First-principles data

| Compound | Symmetry | System | Method | Remark | Result |
|---|---|---|---|---|---|
| monoclinic hafnium oxide | - | substitutional Mg on the Hf site (MgHf) | HSE06 | - | transition level above valence band (0/-2) 1.32 eV; transition level below conduction band (0/-2) 4.37 eV |
| Au2(Se2O5)(SeO3)2 | C2/c, monoclinic | interstitial H atom (H_i) | HSE06 | further charges may be stable | transition level above valence band (+1/0) 2.26 eV; transition level below conduction band (+1/0) 0.72 eV; transition level above valence band (0/-1) 2.84 eV; transition level below conduction band (0/-1) 0.14 eV |
| SrCa2Se3 | P-3m1 | N on Se's site, site 2d at 1/3 2/3 0.82 | HSE06 | - | transition level above valence band (+2/0) 0.58 eV; transition level below conduction band (+2/0) 2.39 eV; transition level above valence band (0/-1) 1.14 eV; transition level below conduction band (0/-1) 1.83 eV |
| zinc-blende CdS | F-43m | interstitial Mo | r²SCAN with HSE06 band edges | further charges may be stable | transition level above valence band (+2/+1) 1.45 eV; transition level below conduction band (+2/+1) 0.66 eV |
| γ-tantalum oxynitride | - | N self-interstitial (N_i) | r²SCAN with HSE06 band edges | further charges may be stable | transition level above valence band (+3/+1) 1.55 eV; transition level below conduction band (+3/+1) 1.83 eV; transition level above valence band (+1/-1) 1.79 eV; transition level below conduction band (+1/-1) 1.58 eV |
| hexagonal InGaO3 | - | substitutional Sn on the In site (SnIn) | r²SCAN with HSE06 band edges | - | transition level above valence band (+1/0) 3.25 eV; transition level below conduction band (+1/0) 0.02 eV |
| Mg2SiO4 (magnesium orthosilicate) | Cmc2_1, orthorhombic | Mg-site vacancy (VMg), 4a site at (0, 0.36, 0.17) | HSE06 | further charges may be stable | transition level above valence band (+2/-1) 0.98 eV; transition level below conduction band (+2/-1) 5.76 eV; transition level above valence band (-1/-2) 1.13 eV; transition level below conduction band (-1/-2) 5.62 eV |
| MgO | Fm-3m | Li on Mg's site next to Sc on Mg's site | PBE0 | - | transition level above valence band (+1/0) 0.38 eV |